Calculated properties

the reaction HCN* → CN* + H* on Si-terminated MnP-type RhSi(011) (axes b < a < c) | rev-vdW-DF2 (remark: this method missed its lab check) | forward barrier Ea,fwd, referenced to the adsorbed reactant 0.97 eV | transition-state energy referenced to the vapour-phase reactant -0.08 eV
the reaction CHCHCO* → CHCHC* + O* on Rh(211) | optB88-vdW//rev-vdW-DF2 (remark: the same calculation in rev-vdW-DF2 missed its lab check) | forward barrier Ea,fwd, referenced to the adsorbed reactant 0.96 eV
the reaction Ta(NH)I2* → Ta(NH)I* + I* on N-terminated ε-TaN(10-11) | optB88-vdW//rev-vdW-DF2 (remark: the same calculation in rev-vdW-DF2 missed its lab check) | forward barrier Ea,fwd, referenced to the adsorbed reactant 0.28 eV
splitting of cyclo[C(CH2CH3)(O)CHCHCHCH] into an ethylcyclopentadienyl ligand and atomic oxygen (all adsorbed) on the (211) face of iridium | r2SCAN+rVV10//rev-vdW-DF2 (remark: the same calculation in rev-vdW-DF2 missed its lab check) | forward barrier Ea,fwd, referenced to the adsorbed reactant 1.05 eV